1. SiMe2(NMe2)2 adsorbed on chlorinated rutile TiO2(110), with 2.6 terminal Cl and 2.6 bridging Cl per nm², coverage 0.87 per nm², intact: r2SCAN+rVV10 (remark: the gap nearly closes, so it's sensitive to the cell and method) E_def(surface) 0.14 eV, deformation energy of the adsorbate 0.07 eV, adsorbate-slab interaction energy, excluding deformation energies -1.19 eV, dispersion component of the adsorption energy from the nonlocal correlation functional -0.57 eV
2. MoO2Cl2 adsorbed on bare rutile GeO2(110), coverage 0.93 per nm², intact: r2SCAN+rVV10 E_def(surface) 1.18 eV, deformation energy of the adsorbate 1.76 eV, adsorbate-slab interaction energy, excluding deformation energies -4.60 eV, dispersion component of the adsorption energy from the nonlocal correlation functional -0.45 eV, zero-point vibrational energy difference upon adsorption 0.04 eV, highest adsorbate harmonic frequency 1053 1/cm
3. single N atom on hydroxylated monoclinic-phase ZrO₂(001) with a bridging OH density of 7.5 nm⁻², adsorbate density 0.93 nm^-2: r2SCAN+rVV10 (remark: a bond of the surface opens) E_def(surface) 3.56 eV, adsorbate-slab interaction energy, excluding deformation energies -5.20 eV, dispersion component of the adsorption energy from the nonlocal correlation functional -0.10 eV, zero-point vibrational energy difference upon adsorption 0.11 eV, highest adsorbate harmonic frequency 1231 1/cm
4. SiH2(NHtBu)2 adsorbed on bare Ta(110), intact molecule, surface coverage 0.81 nm^-2: r2SCAN+rVV10 (remark: at best metastable, as a reacted form is lower in r2SCAN+rVV10) E_def(surface) 0.61 eV, deformation energy of the adsorbate 2.35 eV, adsorbate-slab interaction energy, excluding deformation energies -6.47 eV, dispersion component of the adsorption energy from the nonlocal correlation functional -0.91 eV
5. ZrCp(NMe2)3 adsorbed on bare TiN(111), ending in Ti, intact molecule, surface coverage 0.68 nm^-2: r2SCAN+rVV10 (remark: the slab's magnetism is unchecked; the slab's magnetism is probably much exaggerated; at best metastable, as a reacted form is lower in r2SCAN+rVV10) E_def(surface) 0.16 eV, deformation energy of the adsorbate 2.28 eV, adsorbate-slab interaction energy, excluding deformation energies -5.88 eV, dispersion component of the adsorption energy from the nonlocal correlation functional -1.26 eV
6. EtSH adsorbed on fluorinated bixbyite Y2O3(111), with 9.3 F per nm², intact molecule, surface coverage 0.52 nm^-2: r2SCAN+rVV10 (remark: one of several forms of this termination) E_def(surface) 0.08 eV, deformation energy of the adsorbate 0.04 eV, adsorbate-slab interaction energy, excluding deformation energies -0.86 eV, dispersion component of the adsorption energy from the nonlocal correlation functional -0.24 eV
7. acetylacetone (enol) adsorbed on α-cristobalite SiO2(101) with 4.9 OCH3 per nm², intact molecule, surface coverage 0.61 nm^-2: r2SCAN+rVV10 (remark: distant slab atoms move, so it may depend on the cell's size) E_def(surface) 0.07 eV, deformation energy of the adsorbate 0.01 eV, adsorbate-slab interaction energy, excluding deformation energies -0.56 eV, dispersion component of the adsorption energy from the nonlocal correlation functional -0.32 eV
8. Hf(N(CH3)2)4 on the bare (100) surface of NiO, intact molecule, surface coverage 0.73 nm^-2: r2SCAN+rVV10 (remark: no Hubbard U) E_def(surface) 0.70 eV, deformation energy of the adsorbate 1.63 eV, adsorbate-slab interaction energy, excluding deformation energies -5.66 eV, dispersion component of the adsorption energy from the nonlocal correlation functional -1.22 eV
9. SiH2I2 adsorbed on Si(110), with one H on each top Si atom, coverage 0.80 per nm², intact: r2SCAN+rVV10 E_def(surface) 0.00 eV, deformation energy of the adsorbate 0.00 eV, adsorbate-slab interaction energy, excluding deformation energies -0.36 eV, dispersion component of the adsorption energy from the nonlocal correlation functional -0.26 eV, zero-point vibrational energy difference upon adsorption 0.01 eV, highest adsorbate harmonic frequency 2259 1/cm
10. NO on Si₀.₅Ge₀.₅(100) where every dimer has OH on its Si atom and H on its Ge atom, these alternating sides along the row, intact molecule, surface coverage 0.82 nm^-2: r2SCAN+rVV10 (remark: one random arrangement of the alloy; at best metastable, as a reacted form is lower in r2SCAN+rVV10) E_def(surface) 0.02 eV, deformation energy of the adsorbate 0.01 eV, adsorbate-slab interaction energy, excluding deformation energies -0.29 eV, dispersion component of the adsorption energy from the nonlocal correlation functional -0.15 eV, zero-point vibrational energy difference upon adsorption 0.02 eV, highest adsorbate harmonic frequency 1797 1/cm
11. SiMe3(NMe2) adsorbed on fluorinated bixbyite In2O3(111), with 10.1 F per nm², intact molecule, surface coverage 0.56 nm^-2: r2SCAN+rVV10 (remark: one of several forms of this termination) E_def(surface) 0.63 eV, deformation energy of the adsorbate 0.35 eV, adsorbate-slab interaction energy, excluding deformation energies -2.42 eV, dispersion component of the adsorption energy from the nonlocal correlation functional -0.47 eV
12. SiMe3(NMe2) adsorbed on GaN(0001), with three F for every four top Ga atoms, intact molecule, surface coverage 0.95 nm^-2: r2SCAN+rVV10 (remark: the slab has an unscreened polarization field; a bond of the surface opens) E_def(surface) 1.88 eV, deformation energy of the adsorbate 0.84 eV, adsorbate-slab interaction energy, excluding deformation energies -4.79 eV, dispersion component of the adsorption energy from the nonlocal correlation functional -0.69 eV